Calculated properties

## MnZn5 (Cmmm)
DFT-r2SCAN results
largest atomic moment: 3.57 μB
magnetisation: 0.00 T
size of the spin polarisation at Fermi level: 0.00 %
lead of parallel spins over the best other order: -17 meV per magnetic atom

## CsCl-type NiSi
DFT-r2SCAN results
density: 6.57 g/cm³
energy above competing phases: 240 meV/atom
cohesive energy: 4.88 eV/atom
states at Fermi level: 0.21 per eV per atom
expt.: NiSi (orthorhombic, Pnma): density = 5.92 g/cm³ (theoretical density)

## stannite Cu2HgSnSe4
DFT-r2SCAN results
net moment: 0.0 μB/atom

## spinel MgGa2O4(3 1 0) surface
DFT-r2SCAN results
surface energy: 1.4 J/m2

## CoGe2 (Cmce), dilute Pb solute
DFT-r2SCAN results
heat of solution of Pb: 1.46 eV
heat of solution of Pb at saturation: 1.46 eV
change of volume by one atom of Pb: 11.5 Å³

## CsCu2VSe4 (Ama2)
DFT-HSE06 results
theoretical band gap: 1.8 eV

## Li2CoSnO4 (P2/m)
DFT-HSE06 results
volume: 10 Å³/atom

## Sc2Zr4N3 (P4_2/mnm)
DFT-r2SCAN results
energy of formation: -1.4 eV/atom

## ThNbGe (I4/mmm), (001) surface
DFT-r2SCAN results
surface energy: 0.9 J/m2

## Ba3Lu4O9 (R32), (01-15) surface
r²SCAN+rVV10 results
surface energy: 1.3 J/m2

## Ba3GaN3 (P6_3/m)
DFT-r2SCAN results
energy of formation: -0.7 eV/atom

## Mg2CdZn2Te5 (I-4m2)
r²SCAN+rVV10 results
bulk modulus: 44 GPa

## CeCuPN (P4/nmm)
DFT-r2SCAN results
share of the equilibrium shape on {001}: 0.0 %

## Cs3Cu2Br6 (I4/mmm)
DFT-r2SCAN results
volume: 35 Å³/atom

## IrSi7O16 (C2)
HSE06, on the structure from r²SCAN, of the electrons alone, at long wavelengths results
refractive index: 1.552
birefringence: 0.112

## ordered Hf0.5Zr0.5(10-11) surface (P-6m2)
DFT-r2SCAN results
adsorption energy of whole H2O in r2SCAN: -0.98 eV

## LiYSiO4 (P2_1/c)
DFT-HSE06 results
theoretical band gap: 7.0 eV

## HfZr2N4 (Pnma)
DFT-HSE06 results
theoretical band gap: 0.6 eV

## Fe6CoAl (R-3m)
DFT-r2SCAN results
net moment: 2.1 μB/atom

## Zr4CuN2 (Cmcm)
DFT-r2SCAN results
density: 7.08 g/cm³
energy above competing phases: -6 meV/atom
cohesive energy: 6.42 eV/atom
states at Fermi level: 0.40 per eV per atom

## TaMn2 (P63/mmc)
DFT-r2SCAN results
density: 11.30 g/cm³
energy above competing phases: -3 meV/atom
cohesive energy: 4.87 eV/atom
states at Fermi level: 0.78 per eV per atom

## TiTaTc2(2 2 1) surface (Fm-3m)
DFT-r2SCAN results
surface energy: 3.2 J/m2

## Pb16Ti15WO48 (Fm-3m)
r²SCANh results
net moment: 0.0 μB/atom

## Zr3C2N (P-3m1), neutral N-site vacancy, N-rich
DFT-r2SCAN results
defect formation energy: 3.3 eV